Calculated properties

CeB2C (space group R-3m); r2SCAN meta-GGA; computed band gap: 0.00 eV
Li4Sn (space group Imma); r2SCAN meta-GGA; computed band gap: 0.00 eV
CaLaMnO4 (space group P4/nmm); r2SCAN+U+rVV10; computed band gap: 1.30 eV
Ag2BrCl (space group R-3m); HSE06 hybrid DFT; computed band gap: 2.16 eV
HfSb4Zr4 (space group Cmcm); r2SCAN+rVV10; computed band gap: 0.00 eV
BYF (space group C2/m); HSE06 hybrid DFT; computed band gap: 9.50 eV
AsHf2KSe3 (space group P-1); HSE06 hybrid DFT; computed band gap: 1.02 eV
Li4Cu2S3 (space group Cmcm); HSE06 hybrid DFT; computed band gap: 2.91 eV
Ba2F6Mg (space group P-3m1); DD-r2SCANH with spin-orbit coupling; computed band gap: 12.48 eV
CsLuO2 (space group R-3m); HSE06 hybrid DFT; computed band gap: 3.77 eV
Bi3SbTe3 (space group R3m); r2SCAN+D3; computed band gap: 0.00 eV
MgNi2F6 (space group P42/mnm); r2SCAN+rVV10; computed band gap: 3.50 eV
BeO3Si (space group Aem2); r2SCAN0; computed band gap: 8.81 eV
Cl4FeLi (space group Pmn21); DFT (PBE); computed band gap: 1.55 eV
Cl6CrY (space group R3); r2SCAN+rVV10; computed band gap: 2.74 eV
CoMgY2 (space group Pmn21); DFT (PBE); computed band gap: 0.00 eV